- Mn2VO5 (#62), window: 50 100: r²SCAN+U frequency of the most intense IR-active phonon from 50 to 100 cm⁻¹ 88 1/cm, IR intensity of the strongest mode between 50 and 100 cm⁻¹ 50 km/mol per formula unit, integrated infrared intensity per unit volume over the 50–100 cm⁻¹ region 0.95 km/mol per Å³, strongest IR line intensity at 50–100 cm⁻¹ normalized to the sum over the entire spectrum 1 %, highest Γ-point phonon frequency without LO–TO splitting 926 1/cm